TiBr4 adsorbed on bare NiSi(010), in the setting Pnma, whose b is the shortest axis (coverage 0.89 per nm², intact) was studied in r2SCAN+rVV10 (remark: the thin slab distorts; the surface is metastable, as it has a lower form; at best metastable, as a reacted form is lower in r2SCAN+rVV10), where its shortest Ti-Si bond length between adsorbate and surface equals 2.58 Å, its shortest Br-Ni bond length between adsorbate and surface equals 2.42 Å, its shortest Br-Si bond length between adsorbate and surface equals 2.37 Å and its maximum change in Br–Ti bond length upon adsorption equals 0.368 Å.
the gas-phase DI process e⁻ + Fe(C2H4)(CO)3 → 2e⁻ + Fe(CO)3⁺ + C2H4 was studied in PBE0-D3(BJ)//ωB97X-D3(BJ) (remark: not checked against measurements; a ground state's spin is unsure), where its reaction threshold energy from thermochemistry at 0 K equals 8.23 eV.
Within binary-encounter-Bethe (BEB) theory on Hartree-Fock orbitals with an ωB97M-V threshold, gaseous Co(OAc) (name: (acetato)cobalt) (remark: not checked against measurements; Hartree-Fock's electronic state may differ from DFT's) is found to have a Maxwellian-averaged ionization rate coefficient at an electron temperature of 2 eV of 5e-16 m³/s, a Maxwellian-averaged ionization rate coefficient at an electron temperature of 3 eV of 2.7e-15 m³/s, a Maxwellian-averaged ionization rate coefficient at an electron temperature of 5 eV of 1.3e-14 m³/s and a Maxwellian-averaged ionization rate coefficient at an electron temperature of 10 eV of 6.3e-14 m³/s.
A surface Ru atom (bonded to H and 9 Ru; level with the adsorbate-free surface's top heavy atom) beside the adsorbed product of the step SiMe3* → SiMe2* + Me* (earlier: SiMe3(NMe2) dissociates at its bond to NMe2) on clean Ru(0001) (coverage 0.99 per nm²) was studied in r2SCAN+rVV10 (remark: the product may have lower forms), where its ruthenium–hydrogen bond length equals 2.07 Å, its shortest Ru–Ru bond equals 2.54 Å and its Ru-Ru bond length (max) equals 2.75 Å.